DFT results

Formula & Symmetry & System & Functional & Result \\
\hline
Na3LaH2O2 & I4/mmm & - & an estimate of Ce³⁺'s light (r2SCAN+U ΔSCF and a learned potential's force constants) & Ce(III) luminescence Stokes shift (est.) 0.30 eV; estimated PL linewidth of each Ce(III) doublet component at T = 300 K 268 meV \\
Ni₃Os₂Al₆(1 0 1) & Immm & spin polarisation off & DFT (r2SCAN) & workfunction 4.3 eV \\
Ba₅BiSc₂O₇ & P4/mmm & - & DFT (r2SCAN) & bulk modulus B 74 GPa \\
ordered ZnGa₀.₇₅Al₁.₂₅O₄ & R32 & - & DFT (r2SCAN) & r2SCAN-calculated ε_inf 3.45 \\
HgBe₄Te₅ & I4̄ & - & r2SCAN+rVV10 & bulk modulus B 57 GPa \\
KTl₃Cr₂V₂F₁₂ & P4̄m2 & - & DFT (r2SCAN) & ΔEf -2.6 eV atom⁻¹ \\
Ir6ZnAl5 & P-3m1 & - & DFT (r2SCAN) & modulus of rigidity (G) 137 GPa; tensile modulus 348 GPa \\
BiTe₂(112̄1) & P3̄m1 & - & rev-vdW-DF2 & E_surf 0.3 J/m^2 \\